DFT results

The initial uptake of bis(tert-butylimido)bis(dimethylamido)molybdenum after the inhibitor bis(dimethylamino)dimethylsilane (100 Pa; a full layer wherever it stays) on TiN(100) (bare) versus OH-terminated a-SiO$_{2}$ at 4.1 per nm² (precursor partial pressure 10 Pa) was studied in transition-state theory on r2SCAN+rVV10 (no better than guessing on published processes) (remark: this method missed its lab check on sticking probabilities; first steps on ideal surfaces, not a film's selectivity; one patch of a glass that a learned potential made; the limits are for a further step that takes 1 s or no time; the slab has a lower form; this approach missed its lab check on selectivity; uptake on SiO2 is rough; uptake on TiN(100) may be too low), where its lower bound of log10 of the TiN(100)-to-SiO$_{2}$ uptake-rate ratio at 150 °C equals -7.4, its lower bound of log10 of the TiN(100)-to-SiO$_{2}$ uptake-rate ratio at 250 °C equals -8.1, its upper estimate of the log10 relative uptake rate, TiN (100) versus SiO$_{2}$, at 150 °C equals -4.9 and its upper estimate of the log10 relative uptake rate, TiN (100) versus SiO$_{2}$, at 250 °C equals -3.8.